When a Zn atom (neighbours O at 1.91, 2.00, 2.07 and 2.41 Å; H at 1.65 Å; nearest metal Zn at 2.86 Å; 1.65 Å from the defect) at an O vacancy holding one H (charge -1; as H on metal; the missing O was bonded to 4 Zn; nearest metals Zn at 1.3 Å, Zn at 1.7 Å, Zn at 1.7 Å, Zn at 2.8 Å and In at 3.3 Å) in amorphous In-Zn oxide (In:Zn = 1:3) is calculated with r²SCAN ΔSCF (remark: not checked against measurements; a learned potential made the glass; it may ionize in a larger cell; metals trap two of the electrons, and in HSE06 such forms are almost never as stable as charge +1; includes a lasting rearrangement of the glass; without the cell's charged background, about 0.2 eV higher per unit of positive charge), the zinc 2p core-level binding energy minus its mean value in the film without defects is -0.25 eV.

We ran r²SCAN with spin–orbit coupling + Boltzmann transport with a constant mean free path on SnRhY (space group P-62m) (r2SCAN-optimized geometry) (remark: not checked against measurements) and found that its relative resistivity change in a transverse magnetic field (orbital effect, averaged over three axes, B times mean free path of 100 T nm) is 1.1 %, its relative resistivity change in a transverse magnetic field (orbital effect, averaged over three axes, B times mean free path of 1000 T nm) is 32 %, its orbital LMR at B × MFP = 100 T nm (mean of three axes) is 0.44 % and its orbital LMR at B × MFP = 1000 T nm (mean of three axes) is 11 %.

When amorphous InGaZnO4 (quenching rate = 3 K/ps) containing one interstitial N2 molecule (EF = E_CBM, with respect to N2(g), site bordering a void, geometry at charge 0: N2 molecule, both N atoms without metal bonds) is calculated with HSE06 (relaxed in HSE06) (remark: a learned potential made the glass; not checked against measurements; without dispersion; one site in one model), the E^f (q = 0) is 1.15 eV.

We ran r²SCAN-D4//ωB97X-D3(BJ) on gaseous PdOBr⁻ (triplet, anion of: bromooxopalladium) (remark: the singlet is spin-contaminated, so the true gap is probably about twice this) and found that its relative electronic energy of the singlet (triplet = 0) is 0.61 eV.

We ran r²SCAN ΔSCF on H_i–H_i in baddeleyite (ZrO2) (charge 0, atom: O with 3 Zr at 2.04 to 2.19 Å, 1.9 Å from the defect) (remark: such values missed their lab check) and found that its oxygen 1s core-electron binding energy minus its value at the same site in the defect-free lattice is -0.13 eV, its O 1s binding energy minus its site-averaged value in the defect-free lattice is -0.36 eV, its initial-state contribution to the O 1s core-level shift relative to the same site in the perfect crystal is -0.08 eV and its final-state term of the O 1s CLS (referenced to the equivalent site in the defect-free bulk) is -0.05 eV.

We ran r²SCAN+rVV10//rev-vdW-DF2 on HCO adsorbed on Si-terminated C49-TiSi2(021) (axes a < c < b) (remark: the same calculation in rev-vdW-DF2 missed its lab check) and found that its formation energy w.r.t. CH4(g) + H2O(g) + H2(g) is 1.45 eV.

We ran r2SCAN on 4H-SiC (space group P6₃mc) in which N replaces 2.08% of the C atoms (1.0×10²¹ cm⁻³) (uncharged dopants in a regular array, each on a quasi-cubic site next to 4 silicon atoms, r2SCAN lattice as before doping, 3m symmetry at the dopant, SOC ignored) (remark: the same calculation in HSE06 missed its lab check; another form is close in energy, and other methods may prefer it) and found that its optical effective mass for E ∥ c (pure host, rigid bands, equal electron count) is 0.613 m_e and its Drude effective mass transverse to the c axis of the dopant-free host with the same number of electrons in rigid bands is 0.374 m_e.

When hexamethyldisilazane adsorbed on amorphous SiO2 with 4.1 OH/nm² (1.45 nm² supercell) is calculated with transition-state theory on rev-vdW-DF2//r²SCAN+rVV10 (remark: not checked against measurements; one patch of a glass that a learned potential made; the reference surface relaxed to a lower form; the slab has a lower form), the activation energy for molecular desorption from the Arrhenius equation at 250 °C is 1.01 eV, the log10(k_des/s⁻¹) for molecular desorption at 150 °C is 6.8, the log10(k_des/s⁻¹) for molecular desorption at 250 °C is 9.1, the log10(k_des/s⁻¹) for molecular desorption at 350 °C is 10.7 and the log10(k_des/s⁻¹) for molecular desorption at 450 °C is 11.8.